First-principles data

SrPbCdO₂Br₂ [#8] by HSE06 => computed bandgap 3.9 eV
Ni₄GeB [#15] by r²SCAN => mean Bader effective charge QB of Ni 0.01 e, mean Bader effective charge QB of Ge 0.12 e, mean Bader effective charge QB of B -0.18 e
Al2Ti7O15 [P-1] by HSE06 => computed spin-resolved band gap (one channel) 1.23 eV
NiAu6Zn2 [C2/m] by r²SCAN => resistivity–mean free path product along the worst axis 20.6 ×10⁻¹⁶ Ω m²
AgCuTiS₃ [#11] by r²SCAN => electron effective mass along the b axis 0.72 m_0, electron mass 12° off the c-axis 2.7 m_0, electron mass in a direction 12° away from the perpendicular to the b–c plane 26 m_0
HfZrIrPd [F-43m] by r²SCAN => real relative permittivity (n² − k²) at 633 nm -7.3, imaginary part of the dielectric function at 633 nm 9.6
Gd₃Pt₄ [#148] by r²SCAN => mean Bader basin volume V_Bader of Gd 16.1 Å³, mean Bader basin volume V_Bader of Pt 24.7 Å³
Ta₃VRu₄ [#47] by r²SCAN => plasma frequency 3.61 eV, root-mean-square Fermi velocity 3.45 ×10⁵ m/s, product of resistivity and mean free path 13.8 ×10⁻¹⁶ Ω m², ωp,min 2.64 eV, maximum Drude plasma frequency 4.61 eV, ρ0λ along the best axis 8.29 ×10⁻¹⁶ Ω m²
K2TlBO3 [Pmmn] by r²SCAN => electron DOS effective mass 1.5 m_0, effective density of states in the conduction band at 300 K 4.4e+19 per cm³, ΔE to next CB 0.00 eV, hole effective mass 1.5 m_0, m*_DOS,h 4.3 m_0, hole effective density of states (Nv) at 300 K 2.2e+20 per cm³
Y2TaNbGe2 [P-4m2] by r²SCAN => L* 74, CIELAB a* (+ red, − green) 2, CIELAB b* -3, chroma C* 4
Ba₂Pd₆GeB [#166] by r²SCAN => ΔEf -0.6 eV/atom
CuTi₄N₂S [#187] by r²SCAN => real relative permittivity (n² − k²) at 633 nm -1.5, imaginary part of the dielectric function at 633 nm 18
Zn₂NiIrO₆ [#14] by r2SCAN+U => electron DOS effective mass 4.5 m_0, effective density of states in the conduction band at 300 K 2.4e+20 per cm³, spacing of the two lowest conduction bands in the spin channel of the CBM 0.03 eV, hole effective mass 4.2 m_0, m*_DOS,h 8.6 m_0, hole effective density of states (Nv) at 300 K 6.4e+20 per cm³
GdCrOS₂ [#12] by HSE06 => computed minimum direct band gap 1.95 eV
Ti₆NbZn₅ [#65] by r²SCAN => mean Bader effective charge QB of Ti 1.07 e, mean Bader effective charge QB of Nb -0.85 e, mean Bader effective charge QB of Zn -1.12 e
NaGdCoWO₆ [#4] by r2SCAN+U => NN W–O separation 1.81 Å, NN Co–O separation 2.07 Å, NN Gd–O separation 2.29 Å, NN Na–O separation 2.31 Å